DFT results

rev-vdW-DF2 gives a 2-atom cluster of titanium on an α-cristobalite SiO2(101) slab terminated with 4.9 single silanols nm⁻² (unreacted with the surface) (remark: the same calculation in r2SCAN+rVV10 missed its lab check; may include a change of the surface itself; an atom lies within the surface; rests on an intact structure that is metastable against reacting with the surface; the flat form isn't level) an energy of the heaped or upright form less the flat-lying form of 1.36 eV.
DFT (r2SCAN) gives amorphous InGaZnO4 of low density (4.75 g/cm³) (remark: a learned potential made the glass) a fraction of O with CN = 2 of 0 %, a fraction of O with CN = 3 of 73 % and a fraction of O with CN = 4 of 27 %.
transition-state theory on ωB97M-V//r2SCAN+rVV10 gives the reaction O-[C3H9Si]* + Hf(MeCp)2Me(OMe) → O-Hf(MeCp)2(OMe)* + [C3H9Si]Me (Hf(MeCp)2Me(OMe) = methoxo(methyl)bis(methylcyclopentadienyl)hafnium) at a full inhibitor layer of (dimethylamino)trimethylsilane (bound by SiMe3(NMe2) + H* → SiC3H9* + C2H7N; 2.5 per nm²) on amorphous HfO2 with 6.7 OH per nm² (1.19 nm² cell, gas at 10 Pa) (remark: not checked against measurements; a higher saddle may lie on the way; a spectator ligand has slipped on or left its metal; an unconfirmed saddle; one patch of a glass that a learned potential made; with estimated vibrations) a lg(r_net / s⁻¹) per site, competing pathways excluded, T = 150 °C of -37.7, a lg(r_net / s⁻¹) per site, competing pathways excluded, T = 250 °C of -31.2 and a lg(r_net / s⁻¹) per site, competing pathways excluded, T = 350 °C of -26.9.
ωB97M-V/SMD//B3LYP-D4 gives the aqueous cleavage of the Ge-O bond of Ge(GeH3)3-OH (a cluster model of germanium) by HF with H3O⁺ (3 further explicit waters, etchant at 1 mol/L, its parts already together, associative path) (remark: this method missed its lab check; the change with temperature is unreliable) a Δ‡G at 80 °C (greatest increase from the reactants or any preceding local minimum) of 20.3 kJ mol⁻¹ and a decadic logarithm of the Eyring–Polanyi rate per bond in s⁻¹ at 80 °C with the pre-formed etchant complex at 1 mol dm⁻³ of 9.9.
r2SCAN + Boltzmann transport with a constant mean free path predicts that Hg2Cd (space group I4/mmm) (crystal structure from r2SCAN) (remark: this method missed its lab check; the lattice has imaginary phonons at 295 K in one or more functionals; the mean Hall coefficient's sign depends on the scattering that is assumed; the bands' parts of the mean Hall coefficient nearly cancel, so unequal scattering could change even its sign) has an initial slope dρ_H/dB of the ordinary Hall resistivity for B ∥ a at 295 K (negative if electron-like) of 0.535 ×10⁻¹⁰ m³/C, a R_H (ordinary, B → 0, B ∥ c, T = 295 K, negative if electron-like) of 0.331 ×10⁻¹⁰ m³/C and an ordinary Hall effect (OHE) coefficient averaged over orientations at 295 K (weak field, negative for electrons) of 0.467 ×10⁻¹⁰ m³/C.
r2SCAN+SOC + Boltzmann transport with a constant relaxation time predicts that BaAuSn3 (space group I4mm) (crystal structure from r2SCAN) (remark: the same calculation in r2SCAN missed its lab check on Hall coefficients for a constant mean free path; so anisotropic that a polycrystal's value can lie far from the mean) has an initial slope dρ_H/dB of the ordinary Hall resistivity for B ∥ a at 295 K (negative if electron-like) of 9.32 ×10⁻¹⁰ m³/C, a R_H (ordinary, B → 0, B ∥ c, T = 295 K, negative if electron-like) of 8.20 ×10⁻¹⁰ m³/C and an ordinary Hall effect (OHE) coefficient averaged over orientations at 295 K (weak field, negative for electrons) of 8.95 ×10⁻¹⁰ m³/C.
PBEsol (partly with r2SCAN force constants) + T-matrix and Boltzmann transport gives a substitutional Ge dopant in diamond cubic Si (space group Fd-3m) (1 × 10²⁰ neutral defects per cubic centimeter) (remark: the same calculation in r2SCAN missed its lab check) a lattice thermal conductivity at 300 K with a boundary scattering length of 20 nm of 12.7 W/(m·K), a lattice thermal conductivity at 300 K with a boundary scattering length of 100 nm of 25.3 W/(m·K) and a lattice thermal conductivity at 300 K with a boundary scattering length of 1000 nm of 43.2 W/(m·K).
harmonic transition-state theory on r2SCAN+rVV10//rev-vdW-DF2 predicts that the ligand dissociation step Ir(hfac)(CO)(a) → Ir(CO)(a) + hfac(a) at the (211) face of Ir (hfac: hexafluoroacetylacetonate) (remark: the same calculation in rev-vdW-DF2 missed its lab check on barriers; no saddle was found on the path) has a decadic logarithm of the forward rate coefficient in s⁻¹ at 200 °C of 10.8, a decadic logarithm of the forward rate coefficient in s⁻¹ at 300 °C of 11.4, a decadic logarithm of the forward rate coefficient in s⁻¹ at 400 °C of 11.9 and a 300 °C reverse rate constant per site at unit coverages, log10(k/s⁻¹) of 8.2.